gas-phase reaction CH3CH2OH + Si(OH)3(Si(OH)3) → SiH(OH)3 + Si(OH)3(OCH2CH3), second reactant: a molecular model of an oxygen vacancy, which is an Si-Si bond; surface modeled: silica | transition-state theory with Eckart tunneling on PW6B95-D3(BJ)//ωB97X-D3(BJ) (remark: not checked against measurements) | base-10 logarithm of the limiting high-pressure rate constant k_∞ in cm³ molecule⁻¹ s⁻¹ at 100 °C: -29.5 | base-10 logarithm of the limiting high-pressure rate constant k_∞ in cm³ molecule⁻¹ s⁻¹ at 200 °C: -26.7 | base-10 logarithm of the limiting high-pressure rate constant k_∞ in cm³ molecule⁻¹ s⁻¹ at 300 °C: -24.8 | base-10 logarithm of the limiting high-pressure rate constant k_∞ in cm³ molecule⁻¹ s⁻¹ at 400 °C: -23.5
the gas-phase silylation AlCl3 + SiHCl3 → Al(SiCl3)Cl2 + HCl | transition-state theory with Eckart tunneling on ωB97M-V//ωB97X-D3(BJ) (remark: not checked against measurements) | base-10 logarithm of the limiting high-pressure rate constant k_∞ in cm³ molecule⁻¹ s⁻¹ at 100 °C: -38.3 | base-10 logarithm of the limiting high-pressure rate constant k_∞ in cm³ molecule⁻¹ s⁻¹ at 200 °C: -33.3 | base-10 logarithm of the limiting high-pressure rate constant k_∞ in cm³ molecule⁻¹ s⁻¹ at 300 °C: -30.0 | base-10 logarithm of the limiting high-pressure rate constant k_∞ in cm³ molecule⁻¹ s⁻¹ at 400 °C: -27.7
gas-phase reaction Mo(MeCp)(CO)(NO) + cyclo[NHSiH2NHSiH2] → MoH(cyclo[NSiH2NHSiH2])(MeCp)(CO)(NO), second reactant: a molecular model of a silazane ring of two Si; surface modeled: silicon nitride | transition-state theory with Eckart tunneling on ωB97M-V//ωB97X-D3(BJ) (remark: not checked against measurements; a structure keeps a stray imaginary mode; overstated, as the saddle lies below the reactants; the pair may be trapped as a complex) | base-10 logarithm of the limiting high-pressure rate constant k_∞ in cm³ molecule⁻¹ s⁻¹ at 100 °C: -13.6 | base-10 logarithm of the limiting high-pressure rate constant k_∞ in cm³ molecule⁻¹ s⁻¹ at 200 °C: -14.0 | base-10 logarithm of the limiting high-pressure rate constant k_∞ in cm³ molecule⁻¹ s⁻¹ at 300 °C: -14.2 | base-10 logarithm of the limiting high-pressure rate constant k_∞ in cm³ molecule⁻¹ s⁻¹ at 400 °C: -14.3
protonolysis reaction SiH₂I₂(g) + HI(g) → SiHI₃(g) + H₂(g) | transition-state theory with Eckart tunneling on CCSD(T)//ωB97X-D3(BJ) (remark: the same calculation in ωB97M-V missed its lab check on rates; its basis overbinds saddles with such heavy atoms, so the barrier is probably too low) | base-10 logarithm of the limiting high-pressure rate constant k_∞ in cm³ molecule⁻¹ s⁻¹ at 100 °C: -36.0 | base-10 logarithm of the limiting high-pressure rate constant k_∞ in cm³ molecule⁻¹ s⁻¹ at 200 °C: -31.1 | base-10 logarithm of the limiting high-pressure rate constant k_∞ in cm³ molecule⁻¹ s⁻¹ at 300 °C: -27.9 | base-10 logarithm of the limiting high-pressure rate constant k_∞ in cm³ molecule⁻¹ s⁻¹ at 400 °C: -25.6
gas-phase reaction HfCpCl3 + SiH(OSiH3)3 → HfHCpCl2 + SiCl(OSiH3)3, second reactant: a molecular model of a hydride; surface modeled: silica | transition-state theory with Eckart tunneling on PW6B95-D3(BJ)//ωB97X-D3(BJ) (remark: not checked against measurements; another of the model's groups binds in the highest saddle, which may lie too low) | base-10 logarithm of the limiting high-pressure rate constant k_∞ in cm³ molecule⁻¹ s⁻¹ at 100 °C: -25.9 | base-10 logarithm of the limiting high-pressure rate constant k_∞ in cm³ molecule⁻¹ s⁻¹ at 200 °C: -24.2 | base-10 logarithm of the limiting high-pressure rate constant k_∞ in cm³ molecule⁻¹ s⁻¹ at 300 °C: -23.0 | base-10 logarithm of the limiting high-pressure rate constant k_∞ in cm³ molecule⁻¹ s⁻¹ at 400 °C: -22.1
homogeneous gas reaction SiH(CH₃)₃ + OH → Si(CH₃)₃ + H₂O (abstraction route) | transition-state theory with Eckart tunneling on r2SCAN-D4//ωB97X-D3(BJ) (remark: overstated, as the saddle lies below the reactants) | base-10 logarithm of the limiting high-pressure rate constant k_∞ in cm³ molecule⁻¹ s⁻¹ at 100 °C: -10.2 | base-10 logarithm of the limiting high-pressure rate constant k_∞ in cm³ molecule⁻¹ s⁻¹ at 200 °C: -10.4 | base-10 logarithm of the limiting high-pressure rate constant k_∞ in cm³ molecule⁻¹ s⁻¹ at 300 °C: -10.5 | base-10 logarithm of the limiting high-pressure rate constant k_∞ in cm³ molecule⁻¹ s⁻¹ at 400 °C: -10.6
gas-phase oxidative addition Ru(C2H5)Cp(CO) + H2O → RuH(C2H5)Cp(OH)(CO) | transition-state theory with Eckart tunneling on PBE0-D3(BJ)//ωB97X-D3(BJ) (remark: the same calculation in ωB97M-V missed its lab check on rates; may be far slower at low pressure) | base-10 logarithm of the limiting high-pressure rate constant k_∞ in cm³ molecule⁻¹ s⁻¹ at 100 °C: -27.8 | base-10 logarithm of the limiting high-pressure rate constant k_∞ in cm³ molecule⁻¹ s⁻¹ at 200 °C: -24.8 | base-10 logarithm of the limiting high-pressure rate constant k_∞ in cm³ molecule⁻¹ s⁻¹ at 300 °C: -22.7 | base-10 logarithm of the limiting high-pressure rate constant k_∞ in cm³ molecule⁻¹ s⁻¹ at 400 °C: -21.3
SiH(CH₃)₃ + Si₂H₆ → SiH₂(CH₃)₂ + CH₃SiH₂SiH₃ (gas-phase ligand exchange) | transition-state theory with Eckart tunneling on r2SCAN-D4//ωB97X-D3(BJ) (remark: not checked against measurements) | base-10 logarithm of the limiting high-pressure rate constant k_∞ in cm³ molecule⁻¹ s⁻¹ at 100 °C: -54.3 | base-10 logarithm of the limiting high-pressure rate constant k_∞ in cm³ molecule⁻¹ s⁻¹ at 200 °C: -46.0 | base-10 logarithm of the limiting high-pressure rate constant k_∞ in cm³ molecule⁻¹ s⁻¹ at 300 °C: -40.5 | base-10 logarithm of the limiting high-pressure rate constant k_∞ in cm³ molecule⁻¹ s⁻¹ at 400 °C: -36.7